First-principles data

According to r2SCAN+rVV10, Sn(PF₆)F [P1] has an elastic constant (C44) of 21.2 GPa, an elastic constant (C55) of 14.5 GPa, an elastic constant (C66) of 12.7 GPa, an elastic constant (C14) of -0.9 GPa, an elastic constant (C15) of 6.0 GPa and an elastic constant (C16) of -3.1 GPa.
According to r2SCAN+U, Ni2NbBO6 [Pnma] has an elastic constant (C11) of 328 GPa, an elastic constant (C12) of 126 GPa, an elastic constant (C13) of 149 GPa, an elastic constant (C22) of 288 GPa, an elastic constant (C23) of 127 GPa and an elastic constant (C33) of 330 GPa.
At the r²SCAN level, La₂MgAu₄Sn [P3̄m1] shows an elastic constant (C11) of 108 GPa, an elastic constant (C12) of 74.1 GPa, an elastic constant (C13) of 65.2 GPa, an elastic constant (C33) of 108 GPa, an elastic constant (C44) of 21.0 GPa and an elastic constant (C14) of -3.7 GPa.
According to r²SCAN, PdBi [P2₁/c] has an elastic constant (C11) of 140 GPa, an elastic constant (C12) of 85.4 GPa, an elastic constant (C13) of 77.3 GPa, an elastic constant (C22) of 133 GPa, an elastic constant (C23) of 74.8 GPa and an elastic constant (C33) of 138 GPa.
According to r²SCAN, Ba₂Co₂Ge₂N [P1̄] has an elastic constant (C44) of 27.8 GPa, an elastic constant (C55) of 24.5 GPa, an elastic constant (C66) of 27.1 GPa, an elastic constant (C14) of -2.2 GPa, an elastic constant (C15) of -4.2 GPa and an elastic constant (C16) of -15.5 GPa.
According to r2SCAN+U, Ag₂Co₃(P₂O₇)₂ [P1̄] has an elastic constant (C44) of 25.9 GPa, an elastic constant (C55) of 38.8 GPa, an elastic constant (C66) of 49.4 GPa, an elastic constant (C14) of 5.1 GPa, an elastic constant (C15) of -11.6 GPa and an elastic constant (C16) of 5.1 GPa.
At the r²SCAN level, YFeAl11 [C2/m] shows an elastic constant (C44) of 54.1 GPa, an elastic constant (C55) of 51.9 GPa, an elastic constant (C66) of 48.4 GPa, an elastic constant (C15) of -0.4 GPa, an elastic constant (C25) of -9.3 GPa and an elastic constant (C35) of 5.2 GPa.
At the r²SCAN level, Zn₂Ga₈Al [C2/m] (remark: elastically unstable) shows an elastic constant (C44) of -0.4 GPa, an elastic constant (C55) of 23.7 GPa, an elastic constant (C66) of 11.5 GPa, an elastic constant (C15) of -10.6 GPa, an elastic constant (C25) of 8.2 GPa and an elastic constant (C35) of -2.0 GPa.
According to r²SCAN, La₂Rh₆P [Fm3̄m] has an elastic constant (C11) of 222 GPa, an elastic constant (C12) of 126 GPa and an elastic constant (C44) of 32.0 GPa.
According to r²SCAN, SrAgP₃O₉ [P1̄] has an elastic constant (C44) of 19.7 GPa, an elastic constant (C55) of 21.1 GPa, an elastic constant (C66) of 23.2 GPa, an elastic constant (C14) of 5.6 GPa, an elastic constant (C15) of 0.0 GPa and an elastic constant (C16) of -24.4 GPa.
At the r2SCAN+rVV10 level, NiPd₂Se₆ [C2/m] shows an elastic constant (C11) of 39.2 GPa, an elastic constant (C12) of 19.4 GPa, an elastic constant (C13) of 20.1 GPa, an elastic constant (C22) of 118 GPa, an elastic constant (C23) of 49.8 GPa and an elastic constant (C33) of 119 GPa.
At the r²SCAN level, NiPd2Bi4 [C2/m] shows an elastic constant (C11) of 133 GPa, an elastic constant (C12) of 53.8 GPa, an elastic constant (C13) of 50.6 GPa, an elastic constant (C22) of 115 GPa, an elastic constant (C23) of 68.9 GPa and an elastic constant (C33) of 107 GPa.